Calculated properties

Crystal, Symmetry, System, Theory, Remark, Result, experiment
Sc4GeN3, P63/mmc, "Sn substituting for Ge, 1 in 6", DFT-HSE06, -, "near-Fermi-level density of states (DOS, window half-width ≈ 0.4 eV) 0.160 states/eV per atom", -
Ag2Cu7(11-20) surface, "R-3, rhombohedral", 4.6-Å-thick slab, DFT-r2SCAN, "doubtful: the k-mesh, or the interpolation on it, may be too coarse", work function φ 4.5 eV, -
In3GaAl2P6, "Cm, monoclinic", -, GW (G0W0 from r2SCAN), -, calculated bandgap 2.2 eV, -
Sc3ZnO, "P63/m, hexagonal", "neutral carbon interstitial, 30-atom cell, μi = μi(pure element)", OFR2, doubtful: it includes the strain energy of another functional's geometry, formation energy E_f -0.5 eV, -
Sc2MnTeO8, "Cmmm, orthorhombic", "neutral oxygen-site vacancy (next to 1 Mn and 2 Sc), calculated in a cell of 24 atoms", DFT-PBEsol, -, calculated energy gap between occupied and unoccupied states 0.000 eV, -
CaCoF4(001) surface, "I41/a, tetragonal", 5.5-Å-thick slab, DFT-PBEsol, -, largest local magnetic moment (spin contribution) 2.509 μ_B, -
GaSn2Sb(110) surface, "I-42d, tetragonal", 6.7-Å-thick slab, DFT-PBEsol, -, E_surf 0.6 J m-2, -
Nb2O2F3(001) surface, "C2/c, monoclinic", 13.4-Å-thick slab, SOGGA, doubtful: it includes the strain energy of another functional's geometry, E_surf 1.0 J m-2, -
keatite (SiO2), P43212, -, DFT-HSE06, -, unit-cell parameter a 7.496 angstrom; lattice constant c 9.105 angstrom, "a = 7.46, c = 8.6 Å (keatite)"
La3Ti2N6, -, "(101) film, about 8 Å thick (on the ordered crystal's own axes)", DFT-PBEsol, -, unit-cell parameter a 3.924 angstrom; b 20.62 angstrom; nearest-neighbor distance averaged over all atoms 2.082 angstrom; distance between the outermost atomic planes 7.155 angstrom, -
Zr5GaSn2, "C2/c, monoclinic", "neutral zirconium-site vacancy (6-fold site), calculated in a cell of 32 atoms", r2SCAN+SOC, -, "near-Fermi-level density of states (DOS, window half-width ≈ 0.4 eV) 0.957 states/eV per atom", -
Sr4Au2N, I4/mmm, "(100) surface, 12.6 Å film", MACE-MPA-0 (machine-learned potential), -, E_surf 0.3 J m-2, -
NiV2O6, "Amm2, orthorhombic", -, LDA+U, -, largest local magnetic moment (spin contribution) 1.725 μ_B, -
Hf4SbAs2P, P-6m2, "(11-20) surface, 5.6 Å film", DFT-PBEsol, -, E_surf 1.6 J m-2, -
Nb4CrSi3(101) surface, "I4/mcm, tetragonal", 8.8-Å-thick slab, DFT-r2SCAN, -, E_surf 2.4 J m-2, -
AgP2F12, -, 2D form, r2SCAN+SOC, -, work function φ 9.8 eV, -